crystal & space group & system & measured & method & remark & magnetic moment per atom [μB per atom] \\
\hline
MnCo2Ni & P3m1, #156 & - & - & DFT (PBEsol) & - & 0.61 \\
Mn2NiCuSb2 & P-4m2, #115 & - & - & DFT (PBEsol) & - & 1.42 \\
Mn2AsP & Pmc21 & 1 + 1 superlattice & - & DFT (PBEsol) & - & 0.74 \\
IrNiPtCu3 & P3m1, #156 & superlattice period 2 + 2 & - & DFT (PBEsol) & - & 0.15 \\
Heusler Co2MnTi & Fm-3m & - & - & DFT (PBEsol) & - & 1.23 \\
Fe2CoRhN & P4/mmm, #123 & superlattice period 1 + 1 & - & DFT (PBE) & - & 1.40 \\
NiPd & P-6m2, #187 & superlattice period 1 + 1 & - & DFT (PBEsol) & doubtful & 0.54 \\
Ce2TeI2 & - & 2D sheet & - & PBEsol+D3 & - & 0.43 \\
Sb2FeGaO6 & R3, #146 & - & - & DFT (PBE) & not the ground state & 0.50 \\
Bi2FeRuO6 & R3, #146 & superlattice period 1 + 1 & - & PBE+U & - & 0.60 \\
VTe2 & - & 2D sheet, bilayer, one layer rotated by 180°, Te directly above Te & - & DFT (LDA) & - & 0.24 \\
VS2 & - & 2D sheet, bilayer, 0° twist, S atop V & - & DFT (LDA) & - & 0.00 \\
HfCoNi & P-4m2, #115 & superlattice period 2 + 2 & - & DFT (PBE) & - & 0.16 \\
CrNi3 & Pmmn, #59 & - & - & DFT (r2SCAN) & not the ground state & 0.52 \\
Mn2S2TeSe & Pm & 1 + 1 superlattice & - & DFT (r2SCAN) & - & 1.02 \\
TaVCo6 & Cmmm, #65 & superlattice period 1 + 1 & - & PW91 & - & 0.50 \\
SrEuTl4 & P-6m2, #187 & superlattice period 1 + 1 & - & DFT (PBEsol) & - & 1.17 \\
MnBi2Te4 & - & 2D sheet, bilayer, one layer rotated by 180°, Te directly above Te & - & HSE03 & - & 0.71 \\
AlVSe2S2 & Pm, #6 & superlattice period 1 + 1 & - & PBE+D3(BJ) & - & 0.04 \\
Gd2LaYO6 & P3m1, #156 & superlattice period 1 + 1 & - & RPBE & - & 1.40 \\
FeBr2 & - & 2D sheet & - & hybrid DFT (HSE06) & - & 1.33 \\
Cr2Se2Te & - & 2D sheet, double layer, interlayer rotation 180°, Te at the Se top site & - & rev-vdW-DF2 & - & 1.20 \\
CoPt2Cu3 & P3m1 & - & - & WC & - & 0.33 \\
ScNbRuFe & P4mm, #99 & - & - & DFT (LDA) & - & 0.00 \\
BaSrMn2O6 & P-3m1, #164 & superlattice period 2 + 2 & - & DFT (LDA) & not the ground state & 0.59 \\
alpha-Fe & - & - & saturation moment per atom = 2.22 μB (bulk) & revPBE & - & 2.12 \\
W2ReMoSe8 & P-6m2, #187 & superlattice period 1 + 1 & - & r2SCAN+rVV10 & - & 0.08 \\
LaCoNiGe2 & P4/nmm & 1 + 1 superlattice & - & DFT (PBE) & doubtful & 0.15 \\
CoRh & P4/nmm & 4 + 4 superlattice & - & DFT (PBE) & - & 0.93 \\
CoNiAl2 & P4/mmm, #123 & - & - & DFT (LDA) & - & 0.11 \\
FeCuNi2 & P2/m & - & - & DFT (PBE) & - & 0.97 \\
Pb2ZrRuO6 & R3m, #160 & - & - & DFT (PBEsol) & - & 0.20 \\